First-principles data

Crystal	Symmetry	System	Functional	Result
VTaC2	R-3m	-	DFT (PBEsol)	density of states within about 0.2 eV of the Fermi energy 0.404 states/eV per atom; mean Fermi velocity ⟨v_F⟩ 4.956 10⁵ m/s
ordered Sn0.5Ge0.5O2	No. 65	under +0.75% shear between [010] and [001]	GW (G0W0@PBE)	theoretical band-gap energy 2.09 eV